Simulation summary

formula & symmetry & system & theory & remark & energy of substitution [eV] \\
\hline
NbIr & No. 123 & substitutional Mo impurity at the Nb site (Mo$_\text{Nb}$), 1 in 16 & optB88-vdW & doubtful: it includes the strain energy of another functional's geometry & 0.3 \\
InGa3As2Sb2 & C2 & Ti substituting for In, 1 in 4 & DFT-r2SCAN & - & 0.4 \\
Sr2CaPbSe4 & P2/m & Al substituting for Pb, 1 in 4 & optB88-vdW & doubtful: it includes the strain energy of another functional's geometry & 1.0 \\
V$_{4}$InC$_{2}$As & No. 187 & substitutional Cr impurity at the vanadium site (Cr$_\text{V}$) (site 2 of 2), 1 in 16 & DFT-HSE06 & - & 2.2 \\
γ-tellurium(IV) oxide & - & substitutional Y impurity at the Te site (Y$_\text{Te}$), 1 in 8 & DFT-r2SCAN & - & -5.9 \\
Nb2Mn3Pt & R-3m & Zn substituting for Pt, 1 in 4 & r2SCAN+SOC & doubtful: it includes the strain energy of another functional's geometry & 1.0 \\
Ir$_{7}$Rh$_{3}$ & No. 2 & substitutional Pt impurity at the Rh site (Pt$_\text{Rh}$) (next to 12 Ir), 1 in 9 & r2SCAN+SOC & doubtful: it includes the strain energy of another functional's geometry & 0.4 \\
Co$_{4}$Al$_{3}$Ge & No. 47 & substitutional Mn impurity at the Co site (Mn$_\text{Co}$) (next to 8 Al), 1 in 16 & DFT-PBEsol & - & 0.8 \\
Heusler VNi$_{2}$Al & - & substitutional Hg impurity at the Al site (Hg$_\text{Al}$), 1 in 8 & DFT (LDA) & doubtful: it includes the strain energy of another functional's geometry & 1.6 \\
Mn3Ru3ZnP4 & P-6m2 & As substituting for P (9-fold site), 1 in 12 & DFT-PBEsol & - & 1.0 \\
Ga4Al2AsSb5 & P1 & Sn substituting for Ga (next to 4 Sb), 1 in 12 & r2SCAN+SOC & doubtful: it includes the strain energy of another functional's geometry & 1.2 \\
molybdenum monophosphide (MoP) & No. 156 & substitutional Al impurity at the Mo site (Al$_\text{Mo}$), 1 in 18 & PET-MAD-S 1.6 (machine-learned potential) & - & 1.9 \\
Mo2Ga2C & P63/mmc & Sn substituting for Ga, 1 in 16 & r2SCAN+D3(BJ)-ATM & - & 0.3 \\
CuIn$_{2}$Bi$_{2}$ & No. 15 & substitutional Cd impurity at the In site (Cd$_\text{In}$), 1 in 12 & DFT-PBEsol & - & 0.1 \\
Ge$_{3}$Te$_{4}$ & No. 166 & substitutional Sn impurity at the Ge site (Sn$_\text{Ge}$) (site 1 of 2), 1 in 12 & DFT (LDA) & doubtful: it includes the strain energy of another functional's geometry & -0.2 \\
Ge8S3Se4Te & Cm & P substituting for Se (site 2 of 4), 1 in 12 & DFT-PBEsol & doubtful & 0.7 \\
Sc$_{2}$TiRu$_{3}$Si$_{3}$ & No. 8 & substitutional Ni impurity at the Si site (Ni$_\text{Si}$) (next to 3 Ru, 4 Sc and 2 Ti), 1 in 9 & SevenNet-0 (machine-learned potential) & - & 1.5 \\
Sc$_{4}$Ir$_{3}$Ni & No. 139 & substitutional Fe impurity at the Ir site (Fe$_\text{Ir}$) (site 1 of 2), 1 in 12 & DFT-HSE06 & - & 3.2 \\
FeCoAl2 & Pmma & Ga substituting for Al (next to 2 Co and 6 Fe), 1 in 16 & DFT-PBEsol & - & 0.4 \\
HgP2 & Cm & As substituting for P (site 2 of 2), 1 in 24 & r2SCAN+D3(BJ) & - & 0.1 \\
BaIr2In9 & P6/mmm & Ru substituting for Ir, 1 in 4 & DFT-HSE06 & doubtful: it includes the strain energy of another functional's geometry & 0.3 \\
MgBiO$_{3}$ & No. 146 & substitutional Ca impurity at the Mg site (Ca$_\text{Mg}$) (site 1 of 2), 1 in 8 & DFT (LDA) & doubtful: it includes the strain energy of another functional's geometry & -1.1 \\
Ga3AlAs4 & Pmm2 & Ge substituting for Ga (site 2 of 2), 1 in 12 & AM05 & doubtful: it includes the strain energy of another functional's geometry & 1.4 \\
cubic indium digermanate & - & substitutional Y impurity at the In site (Y$_\text{In}$), 1 in 8 & DFT-HSE06 & doubtful: it includes the strain energy of another functional's geometry & -5.8 \\
lanthanum orthovanadate (LaVO$_{4}$) & No. 14 & substitutional Ti impurity at the vanadium site (Ti$_\text{V}$), 1 in 4 & DFT-HSE06 & doubtful: two programs disagree under PBEsol & 1.5 \\
PtPdAgAl & P4mm & Cd substituting for Al, 1 in 8 & DFT-PBEsol & - & 2.1 \\
MgHg4Te5 & Cm & Bi substituting for Te (site 5 of 5), 1 in 15 & vdW-DF & doubtful: it includes the strain energy of another functional's geometry & 1.4 \\
Cd3HgZn2S6 & P3m1 & P substituting for S (site 5 of 6), 1 in 18 & DFT-HSE06 & doubtful: it includes the strain energy of another functional's geometry & 2.5 \\
SrBi$_{2}$ZrO$_{6}$ & No. 146 & substitutional Sb impurity at the Bi site (Sb$_\text{Bi}$) (site 2 of 2), 1 in 8 & DFT-PBEsol & - & 0.0 \\
Zr$_{3}$S$_{2}$Se$_{4}$ & - & substitutional Sb impurity at the Se site (Sb$_\text{Se}$) (site 1 of 2) in a sheet, 1 in 12 & DFT-HSE06 & doubtful: it includes the strain energy of another functional's geometry & 3.0 \\
MoFe4Pt & F-43m & Pb substituting for Mo, 1 in 4 & BEEF-vdW & doubtful & 1.9 \\
Cd5Hg3Se2Te6 & Pmm2 & Br substituting for Te (site 2 of 4), 1 in 12 & DFT-r2SCAN & doubtful & -0.1 \\